First-principles data

At the r²SCAN+rVV10 level, C7H8O2S (P21/c) shows an electron mass (along b) of 5.3 m_e, an electron mass (at 13° from the normal to the bc plane) of 7.0 m_e and an electron mass (at 13° from c) of 14 m_e.

At the r²SCAN+rVV10 level, orthorhombic Au2KRbS2 (Amm2) shows an electron mass (along a) of 0.25 m_e, an electron mass (along c) of 0.87 m_e and an electron mass (along b) of 0.96 m_e.

At the r²SCAN level, orthorhombic NbNpRbO6 (Imma) shows an electron mass (along a) of 1.9 m_e, an electron mass (along c) of 2.1 m_e and an electron mass (along b) of 2.4 m_e.

At the r²SCAN+rVV10 level, hexagonal AgKTe (P63/mmc) shows an electron mass (in the ab plane) of 0.090 m_e and an electron mass (along c) of 0.44 m_e.

According to r²SCAN, Ba2CdF6 (Immm) has an electron mass (along a) of 0.56 m_e, an electron mass (along b) of 0.63 m_e and an electron mass (along c) of 0.66 m_e.

According to r²SCAN+rVV10, rhombohedral InYTeS (R3m) has an electron mass (in the ab plane) of 1.2 m_e and an electron mass (along c) of 0.98 m_e.

At the r²SCAN+rVV10 level, tetragonal PuCs2I5Cl (I4mm) shows an electron mass (in the ab plane) of 6.1 m_e and an electron mass (along c) of 20 m_e.

At the r²SCAN+rVV10 level, trigonal Sc2Te3 (scandium sesquitelluride) (P-31c) shows an electron mass (in the ab plane) of 0.86 m_e and an electron mass (along c) of 3.1 m_e.